Simulation summary

Ga₂Al₃As₃Sb₂ [Imm2] by Hartree-Fock -> calculated E_g 6.61 eV
TaNi₂Si₂ [I4/mmm], on the lattice of HfNi2Si2 by DFT (r2SCAN) -> density of electronic states g(E) within roughly 0.2 eV on either side of the Fermi level 0.441 states/eV per atom
Sr₃Ca₃SnS₈ [R3̄m] by hybrid DFT (HSE06) -> calculated E_g 2.11 eV
Au₂SnSb [R3̄m], +0.75% biaxial strain in the (11-20) plane by DFT (r2SCAN) -> frequency of the lowest Γ-point optical mode (negative values denote imaginary frequencies) 77.29 cm-1